Computed values

HSE06-D3//r2SCAN+rVV10 run on NH2 adsorbed on bare amorphous HfO2, coverage 0.84 per nm², intact (remark: not checked against measurements; one small patch, and a learned potential made the glass) finished: adsorbate binding energy E_b (more negative = stronger binding) = -1.67 eV
r2SCAN+rVV10 run on TaF5 on NH-covered TiN(111) (θ = 1 ML NH, next-layer N sites), not dissociated, surface concentration 1.08E14 cm-2 (remark: not checked against measurements; an idealized termination; counts from the monomer, though the vapour can be largely dimers) finished: adsorbate binding energy E_b (more negative = stronger binding) = -1.39 eV
ωB97M-V//r2SCAN+rVV10 run on RuO4 adsorbed on bare hexagonal La2O3(0001), coverage 0.83 per nm², intact (remark: not checked against measurements) finished: adsorbate binding energy E_b (more negative = stronger binding) = -0.92 eV
RPBE//rev-vdW-DF2 run on CH3 adsorbed on Si-terminated IrSi(011) (axes b < a < c) precovered with 5.1 F per nm², 1.57 nm² cell (remark: the same calculation in rev-vdW-DF2 missed its lab check on clean surfaces) finished: adsorption energy ΔE_ads (exothermic negative) = -1.36 eV, E_ads − E_ads(clean surface), positive if weaker = 0.94 eV
RPBE//rev-vdW-DF2 run on SiCl4/iPr-dad-covered CoSi2(111) (Si-terminated, 0.7 iPr-dad/nm²), 1.49 nm² cell, iPr-dad: 1,4-diisopropyl-1,4-diazabutadiene (remark: the same calculation in rev-vdW-DF2 missed its lab check on clean surfaces) finished: adsorption energy ΔE_ads (exothermic negative) = 0.25 eV
r2SCAN+rVV10//rev-vdW-DF2 run on NH3(ads) on NH-precovered Ir(211) with a NH areal density of 9.1 × 10^14 cm⁻², cell cross-section 1.09 nm^2 (remark: the same calculation in rev-vdW-DF2 missed its lab check on clean surfaces) finished: adsorption energy ΔE_ads (exothermic negative) = -1.08 eV, E_ads − E_ads(clean surface), positive if weaker = 0.55 eV
rev-vdW-DF2//r2SCAN+rVV10 run on acetic acid adsorbed on β-Si3N4(0001) with 6.0 Si-H and 6.0 NH per nm², coverage 0.67 per nm², intact (remark: not checked against measurements) finished: adsorbate binding energy E_b (more negative = stronger binding) = -0.50 eV
rev-vdW-DF2 run on AlHF2 adsorbed on Al/Ru-terminated RuAl(110) (remark: this method missed its lab check) finished: adsorption energy ΔE_ads (exothermic negative) = -2.70 eV, formation energy, ΔE_form, using solid Al, HF gas and H2 gas as references = -4.91 eV
rev-vdW-DF2 run on adsorbed CH3CH2OH on Me-amd-precovered (3.1 nm⁻²) Ru(0001), 1.59 nm² cell, Me-amd: N,N'-dimethylacetamidinate (remark: this method missed its lab check on clean surfaces) finished: adsorption energy ΔE_ads (exothermic negative) = -0.45 eV
r2SCAN+rVV10 run on pyridine adsorbed on bare zinc-blende ZnS(110), not dissociated, surface concentration 0.82E14 cm-2 (remark: this method missed its lab check) finished: adsorbate binding energy E_b (more negative = stronger binding) = -1.32 eV
RPBE//rev-vdW-DF2 run on HF adsorbate on Al/Cu-terminated θ-phase CuAl2(101) (remark: the same calculation in rev-vdW-DF2 missed its lab check) finished: adsorption energy ΔE_ads (exothermic negative) = -0.06 eV
r2SCAN+rVV10//rev-vdW-DF2 run on Mo(PhMe)2 adsorbed on Mo(110) precovered with 9.1 CO per nm², cell cross-section 1.75 nm^2 (remark: the same calculation in rev-vdW-DF2 missed its lab check on clean surfaces) finished: adsorption energy ΔE_ads (exothermic negative) = -2.26 eV, E_ads − E_ads(clean surface), positive if weaker = 0.08 eV
r2SCAN+rVV10 run on H2O2 adsorbed on OH/H2O-terminated GaN(0001), 3 OH and 1 H2O per 4 top Ga atoms, not dissociated, surface concentration 0.95E14 cm-2 (remark: not checked against measurements; the slab has an unscreened polarization field; the surface is metastable, as it has a lower form; at best metastable, as a reacted form is lower in r2SCAN+rVV10) finished: adsorbate binding energy E_b (more negative = stronger binding) = -0.89 eV
r2SCAN+rVV10//rev-vdW-DF2 run on adsorbed MoF5 on the Si-terminated tetragonal-phase MoSi2(112) slab with a preadsorbed N(CH3)2 coverage of 3.2 nm⁻², cell cross-section 1.24 nm^2 (remark: the same calculation in rev-vdW-DF2 missed its lab check on clean surfaces; an adsorbed state may be short-lived; it may split as it lands) finished: adsorption energy ΔE_ads (exothermic negative) = -3.32 eV, E_ads − E_ads(clean surface), positive if weaker = 0.09 eV
rev-vdW-DF2//r2SCAN+rVV10 run on CH4 adsorbed on fluorinated bixbyite In2O3(111), with 10.1 F per nm², coverage 0.56 per nm², intact (remark: not checked against measurements; one of several forms of this termination) finished: adsorbate binding energy E_b (more negative = stronger binding) = -0.20 eV
RPBE//rev-vdW-DF2 run on Si2Cl6 adsorbed on Si-terminated TaSi2(10-12) precovered with 11.8 Si per nm², 1.53 nm² cell (remark: the same calculation in rev-vdW-DF2 missed its lab check on clean surfaces) finished: adsorption energy ΔE_ads (exothermic negative) = 0.51 eV, E_ads − E_ads(clean surface), positive if weaker = 0.09 eV